| formula | symmetry | functional | result |
|---|---|---|---|
| Y2CoIr3Ge4 | P-4m2 | DFT-r2SCAN | volume 17.4 Å³ per atom |
| TlBaUBr6 | P-31c | r²SCAN+U | electron density of states mass 2.8 m_e; effective density of conduction states at 300 K 1.2e+20 per cm³; distance to the next conduction band of its spin 0.00 eV; distance to the conduction bottom of the other spin 0.31 eV; hole density of states mass 27 m_e; effective density of valence states at 300 K 3.5e+21 per cm³ |
| La6IrPt5 | C2/m | DFT-r2SCAN | reflectance (450 nm) 40 %; reflectance (550 nm) 57 %; reflectance (633 nm) 65 %; reflectance (650 nm) 63 % |
| Sr2Ag2Sn | P4/mbm | DFT-r2SCAN | mean Bader basin volume (Sr) 20.4 Å³; mean Bader basin volume (Ag) 30.1 Å³; mean Bader basin volume (Sn) 41.0 Å³ |
| C8H7ClN2 | C2/c | r²SCAN+rVV10 | mean Bader basin volume (C) 9.9 Å³; mean Bader basin volume (H) 6.3 Å³; mean Bader basin volume (N) 16.8 Å³; mean Bader basin volume (Cl) 31.4 Å³ |
| Mg4Pd5Au4 | I4/m | DFT-r2SCAN | states at the Fermi level per eV per atom of its element (Pd 4d) 0.25; states at the Fermi level per eV per atom of its element (Au 5d) 0.072 |
| BaAg2Bi2 | P4/nmm | r²SCAN+rVV10 | resistivity times mean free path along worst axis 111 ×10⁻¹⁶ Ω m² |
| MnGaAlO4 | Cmcm | r²SCAN+U | bulk over shear modulus 2.85; longitudinal sound speed 6.94 km/s; transverse sound speed 3.39 km/s; mean sound speed 3.81 km/s; Debye temperature 506 K; minimum lattice thermal conductivity 1.5 W/(m K) |